Simulation summary

formula & space group & case & functional & remark & result \\
\hline
Sc$_{2}$N & P6$_{3}$mc & biaxial ε$_{∥}$ = +1.2%, (11$\bar{2}$0) plane & OFR2 & - & calculated band gap 0.00 eV \\
PdV & P4/mmm & - & revTPSS & - & formation energy -0.21 eV per atom \\
SnTe$_{2}$ & Fdd2 & at the lattice parameters of GeTe$_{2}$ & DFT (PBEsol) & - & calculated smallest direct gap 0.281 eV \\
WV & Fd$\bar{3}$m & - & DFT (PBEsol) & - & formation energy -0.09 eV per atom \\
Cu$_{3}$W$_{4}$ & P6/mmm & - & PET-MAD-S 1.6 (machine-learned potential) & without LO-TO splitting & highest zone-center phonon frequency 349 cm⁻¹ \\
Ni2Ga2Sn & P-3m1 & - & DFT (PBEsol) & - & volume 15.1 Å³ per atom \\
GaInZn$_{3}$S$_{6}$ & R3m & - & DFT (r2SCAN) & - & density 4.209 g/cm³; mean distance to the nearest neighbour 2.342 Å; lattice constant a 3.821 Å; lattice constant c 53.63 Å; mean distance from the S site to its first shell of neighbours 2.455 Å \\
Y$_{2}$SrSe$_{4}$ & Fd$\bar{3}$m & - & DFT (PBEsol) & - & Poisson's ratio (Hill average) 0.438 \\
MoPAs & Cmc2$_{1}$ & biaxial ε$_{∥}$ = -2.25%, (001) plane & BEEF-vdW & - & volume 15.6 Å³ per atom \\
SnPtNb$_{6}$ & Pm$\bar{3}$ & - & HSEsol & - & calculated band gap 0.00 eV \\
SnTaBa$_{2}$O$_{6}$ & Fm$\bar{3}$m & - & MACE-MPA-0 (machine-learned potential) & - & lowest optical phonon at the zone centre (negative if imaginary) -72.19 cm⁻¹ \\
SnSr$_{4}$Te$_{5}$ & I4/mmm & uniaxially strained by -1.5% along [001] & DFT (PBEsol) & - & energy relative to the unstrained cell 2.353 meV/atom; uniaxial stress, positive in tension -1.474 GPa \\